First-principles data

C3GaGd3 [Pmma] by r2SCAN meta-GGA => theoretical density 7.47 g/cm3, formation energy with respect to competing phases -7 meV per atom, cohesive energy (E_coh) 5.86 eV atom⁻¹, electronic density of states at the Fermi level N(EF) 0.34 per eV per atom
Ba2BC2N2(CN) [Cm] by r2SCAN meta-GGA => theoretical density 3.37 g/cm3, formation energy with respect to competing phases 396 meV per atom, cohesive energy (E_coh) 5.71 eV atom⁻¹
Cm3O3(BO3) [C2/m] by r2SCAN+rVV10 => theoretical density 10.18 g/cm3, formation energy with respect to competing phases 0 meV per atom, cohesive energy (E_coh) 6.97 eV atom⁻¹
F3KLi2O3W [P3] by r2SCAN+rVV10 => theoretical density 4.03 g/cm3, formation energy with respect to competing phases 70 meV per atom, cohesive energy (E_coh) 5.14 eV atom⁻¹